Computed values

sapphire (aluminum oxide), Ge-vacancy pair (Ge_Al–V_O), charge 0, spin 1/2, about C1 symmetry, nucleus: Al with 5 O at 1.82 to 1.98 Å, 3.18 Å from the atom with the most spin by DD-PBE0 on HSE06 geometries (remark: the isotropic part lacks core polarization) => isotropic component of the aluminum-27 hyperfine interaction 102 MHz, ²⁷Al dipolar hyperfine coupling b (A_∥ = a_iso + 2b) 8.45 MHz
carbon interstitial embedded in the layer of an unsupported 2H-WS2 monolayer by rev-vdW-DF2 (remark: the same atoms are lower as another defect; not checked against measurements) => formation energy when neutral (from graphite) 4.77 eV
the gas-phase dissociation TaCl4(NSi2H6) → TaCl4 + NSi2H6 by PBE0-D3(BJ)//ωB97X-D3(BJ) (remark: not checked against measurements) => ΔE_diss(0 K) 3.84 eV
otherwise H-covered Si(110), reaction GeH4(g) → GeH3* + H* (dissociative adsorption; GeH3 goes to the Si atom and H to the Ge atom) at two bonded surface atoms (bare Si and bare Ge), 1.25 nm² cell by r²SCAN+rVV10 => ΔZPE‡ (transition state minus adsorbed state) -0.04 eV, zero-point vibrational contribution to the energy of the activated complex, relative to the separated reactants -0.01 eV, change in zero-point energy on adsorption, before reaction 0.03 eV
a-InGaZnO4 (cooling rate 270 K/ps), O atom (bonded to 1 In, 1 Ga and 1 Zn; 2.46 Å from the defect) at an O vacancy (charge +2; the missing O was bonded to 1 In, 1 Ga and 1 Zn; nearest metals Zn at 1.7 Å, In at 2.1 Å, Ga at 2.9 Å, Zn at 3.2 Å and Zn at 3.5 Å) by LAK on r²SCAN geometries (remark: such values missed their lab check; a learned potential made the glass; includes a lasting rearrangement of the glass) => ¹⁷O NMR quadrupolar coupling parameter C_Q 5.13 MHz
interface formed by joining the bcc molybdenum (110) and C40 NbSi2 (0001) surfaces, bottom-to-top order, 11:4 surface-cell match, maximum strain 2.4%, 11° twist between close-packed rows of successive crystals by r2SCAN meta-GGA (remark: an idealized interface) => net Bader charge per unit area of the lower Mo 0.8 e/nm², net areal Bader charge of the upper NbSi2 layer -0.8 e/nm²
silicon-I, Sb-N pair (Sb_Si–N_i), charge +1, spin 1/2, about Cs symmetry, nucleus: Si with 4 Si at 2.36 to 2.37 Å, 9.54 Å from the atom with the most spin by HSE06 hybrid DFT (remark: sensitive to the k-mesh; the isotropic part lacks core polarization) => isotropic hyperfine interaction with the ²⁹Si nucleus -9.85 MHz, ²⁹Si dipolar hyperfine coupling T (A∥ = a_iso + 2T) -1.16 MHz
an extra Na atom in hydrogenated amorphous silicon, with 10% H, charge +1, Fermi level at mid-gap, mean over cells' lowest sites by HSE06 on r²SCAN geometries (remark: not checked against measurements; a learned potential made the glass; the glass settled further in some cells) => incorporation energy relative to an isolated Na atom -1.94 eV
Mo(cyclo[CCHCHCHCHCH])(C6H6) adsorbed on Mo(110) precovered with 11.4 O per nm², supercell area of 1.75 nm² by RPBE//rev-vdW-DF2 (remark: the same calculation in rev-vdW-DF2 missed its lab check on clean surfaces; the layer rearranges into a higher form than its reference, and a lower one may exist; the layer has a lower arrangement that the search missed) => reaction energy of formation from solid molybdenum, gaseous CH4 and gaseous H2 15.84 eV
bare Cu(111) slab, C atom (bonded to 3 H and N; one of 2 alike) of intact adsorbed 1,3-dimethylimidazol-2-ylidene, 1.14 nm⁻² coverage by r²SCAN ΔSCF on r²SCAN+rVV10 geometries (remark: not checked against measurements; the hole is probably overscreened in this small cell) => core-level C 1s binding-energy shift (relative to C bonded to 3 H and N in gaseous IMe, after adding the adsorbate-free surface's work function) -0.64 eV, final-state (screening) part of the C 1s shift (relative to C bonded to 3 H and N in gaseous IMe, after adding the adsorbate-free surface's work function) -2.42 eV
w-aluminum nitride, Br substitutional on N (Br_N), in the q = +2 charge state by HSE06 hybrid DFT => on-site force constant of Br along the softest direction 12.2 eV/Å², on-site force constant of Br along the intermediate principal axis 13.9 eV/Å², maximum principal value of the onsite force-constant tensor Φ_ii of the bromine atom 13.9 eV/Å²
monoclinic WP2 (tungsten diphosphide) (C2/m, no. 12), structure optimized with r2SCAN, axes chosen so that a > c > b by DFT (PBEsol) => ρ×λ figure of merit (constant mean free path, from the isotropic average of the conductivity tensor) 25.9 ×10⁻¹⁶ Ω m²
amorphous HfO2 with 6.7 OH per nm², surface O atom (bonded to 2 H and Hf; donating 2 H bonds to O; 1.4 Å below the adsorbate-free surface's top heavy atom) beside intact adsorbed CF3COOH, coverage 0.84 per nm² by HSE06 ΔSCF on r²SCAN+rVV10 geometries (remark: its lab check passed, but had no case like this; one small patch, and a learned potential made the glass; at best metastable, as a reacted form is lower; a bond of the surface opens) => O 1s BE (vs. E_vac of the adsorbate-free surface, one-point calibration to experiment) 537.51 eV, O 1s relative binding energy (substrate line set to zero) 3.16 eV
amorphous indium-zinc oxide (1:5 In:Zn), O atom (bonded to 2 In and 1 Zn; 2.86 Å from the defect) at an O vacancy holding two H (charge 0; as two H on metals; the missing O was bonded to 3 In; nearest metals In at 2.0 Å, In at 2.3 Å, In at 2.8 Å, Zn at 3.5 Å and Zn at 3.6 Å) by r2SCAN meta-GGA (remark: such values missed their lab check; a learned potential made the glass) => ¹⁷O NMR quadrupolar coupling parameter C_Q 5.31 MHz, EFG asymmetry parameter η 0.41
gaseous InH2(NMe3), name: dihydrido(trimethylamine)indium by ωB97M-V without VV10//ωB97X-D3(BJ) => molecular dipole moment 4.39 D
gaseous SnF4, name: tin tetrafluoride by ωB97M-V//ωB97X-D3(BJ) => Sn 5s AO contribution to the excess-electron MO (optimized anion) 44 %, F 2p AO contribution to the excess-electron MO (optimized anion) 33 %, Sn 5p AO contribution to the excess-electron MO (optimized anion) 17 %, fraction of the relaxed anion's excess-electron orbital outside the occupied free-atom shells 5 %, RMS orbital radius of the additional electron in the relaxed negative ion 1.8 Å
Sb substituting for one Co atom at a depth of 4.1 Å in Al/Co-terminated CoAl(110) by BEEF-vdW on rescaled rev-vdW-DF2 geometries (remark: the same calculation in rev-vdW-DF2 missed its lab check on pure metals) => Sb_Co defect formation energy with chemical potentials from gas-phase SbH3 minus 3/2 H2 for Sb and the ferromagnetic elemental solid for Co 3.17 eV
amorphous SiO2 with 4.1 OH per nm², pentakis(dimethylamido)tantalum adsorbed on a full inhibitor layer of bis(dimethylamino)dimethylsilane (bound by SiMe2(NMe2)2 + H* → SiC4H12N* + C2H7N; 2.1 per nm²), 1.45 nm² cell, gas at 10 Pa by transition-state theory on rev-vdW-DF2//r²SCAN+rVV10 (remark: not checked against measurements; one patch of a glass that a learned potential made; the slab has a lower form; with estimated vibrations) => common logarithm of the fraction of sites occupied by the intact molecule at equilibrium at 250 °C, disregarding reactions -9.4
electron-induced cleavage of a free GaH(OH) molecule into neutral GaH, the OH⁺ fragment ion and 2 outgoing electrons by CCSD(T)//ωB97X-D3(BJ) (remark: not checked against measurements) => thermochemical threshold at 0 K 15.84 eV
HfF4 in the amorphous phase, reaction HfCl2* + F* + SiCl4(g) → HfCl3* + SiFCl3(g) at a top Hf atom (originally bonded to 6 F), 1.39 nm² supercell by RPBE//r²SCAN+rVV10 (remark: not checked against measurements; a state may be metastable; one site of one small amorphous model) => ΔE_rxn for the ligand-uptake step 0.07 eV
cubic Ir (iridium) (Fm-3m, no. 225), fully relaxed (111)[-1-12] shear deformation by r2SCAN meta-GGA (remark: past the first instability in r2SCAN) => true (Cauchy) shear stress when sheared by 17.5% 30.4 GPa, true (Cauchy) shear stress when sheared by 19.1% 30.5 GPa, true (Cauchy) shear stress when sheared by 21% 30.3 GPa, true (Cauchy) shear stress when sheared by 24.5% 28.5 GPa
Co(0001) with an adatom, reaction Co(acac)2* → Co(acac)2(g) at the added Co atom (originally bonded to 3 Co), 1.31 nm² cell by RPBE//r²SCAN+rVV10 (remark: not checked against measurements; a state may be metastable; another spin state is close in energy; crowded by its periodic images) => E_des(etch product) -1.31 eV
an O vacancy near the interface of Al2O3 on 4H-SiC(0001), 3.4 Å into the amorphous Al2O3 from interface 1, the Si face, (0001), of 4H-SiC against Al2O3, at a site bonded to 3 Al by r2SCAN meta-GGA (remark: one site in one model; shallow levels aren't counted; includes a wider rearrangement of the stack; a lower structure may be missing) => favored charge state with the Fermi energy at the 4H-SiC VBM 2 e, q(E_F = E_C), 4H-SiC 0.00 e
gaseous AlMe2(nPr), name: dimethyl(propyl)aluminium by PBE0-D3(BJ)//ωB97X-D3(BJ) => vertical ionization potential 8.91 eV, IE_ad 8.07 eV